Computed values

Sr4TiTa3O12 (P4/mmm) | r2SCAN | shear modulus 99 GPa | Young's modulus 252 GPa
MoO₂F₂ (molybdenum dioxydifluoride) (Fmm2, orthorhombic) | r²SCAN+rVV10 | shear modulus 32 GPa | Young's modulus 76 GPa
ordered K₀.₅Na₀.₅Cu₃S₂ (C2/m, monoclinic) | r²SCAN+rVV10 | shear modulus 21 GPa | Young's modulus 55 GPa
BeZn₂SiAsPSe₂ (Pmm2, orthorhombic) | r2SCAN | shear modulus 46 GPa | Young's modulus 116 GPa
NbPo₃ (Cmcm, orthorhombic) | r²SCAN+rVV10 | shear modulus 22 GPa | Young's modulus 56 GPa
ScAlO₃ (scandium orthoaluminate) (P6₃mc, hexagonal) | r2SCAN | shear modulus 109 GPa | Young's modulus 279 GPa; vs measured: ScAlO3 (perovskite, Pnma): shear modulus 140 GPa (isotropic aggregate)
TiW₃N₆ (P6₃/mcm, hexagonal) | r2SCAN | shear modulus 141 GPa | Young's modulus 353 GPa
MnNiSn (Cmcm, orthorhombic) | r2SCAN | shear modulus 41 GPa | Young's modulus 110 GPa
TcRh (Pmma, orthorhombic) | r2SCAN | shear modulus 178 GPa | Young's modulus 449 GPa
CaGeN₂ (Pca2₁, orthorhombic) | r2SCAN | shear modulus 79 GPa | Young's modulus 199 GPa
Zr₄MoTc₇ (P3̄m1, trigonal) | PBEsol | shear modulus 35 GPa | Young's modulus 100 GPa
DyMg₂Rh₃ (P4/mmm, tetragonal) | r2SCAN | shear modulus 56 GPa | Young's modulus 146 GPa
YThGeAs (R3m, rhombohedral) | r²SCAN+rVV10 | shear modulus 51 GPa | Young's modulus 127 GPa
ordered Ba₀.₅Sr₀.₅Te (R3̄m, rhombohedral) | r2SCAN | shear modulus 20 GPa | Young's modulus 50 GPa
CaCdS₂ (P3m1, trigonal) | r2SCAN | shear modulus 16 GPa | Young's modulus 44 GPa
W₄P₃Te₂ (R3m, rhombohedral) | r²SCAN+D4 | shear modulus 57 GPa | Young's modulus 140 GPa
GaGeP (P3m1, trigonal) | r2SCAN | shear modulus 56 GPa | Young's modulus 137 GPa
Cu₃Pt₆SiB₃S₁₄ (P222₁, orthorhombic) | PBEsol | shear modulus 43 GPa | Young's modulus 114 GPa
Pt₂HfS₄ (I4₁/a, tetragonal) | r²SCAN+rVV10 | shear modulus 46 GPa | Young's modulus 125 GPa
FeRu₃Si₆ (Pbcn, orthorhombic) | r2SCAN | shear modulus 131 GPa | Young's modulus 326 GPa
V₃O₇ (trivanadium heptaoxide) (R3m, rhombohedral) | r²SCAN+U | shear modulus 4 GPa | Young's modulus 11 GPa
HfRu2Ir2Ga2Al (R3m) | r²SCAN+rVV10 | shear modulus 115 GPa | Young's modulus 298 GPa
MnAl₆C₄ (P3̄m1, trigonal) | r2SCAN | shear modulus 93 GPa | Young's modulus 227 GPa
MnCoGa₂ (Pnma, orthorhombic) | r2SCAN | shear modulus 45 GPa | Young's modulus 120 GPa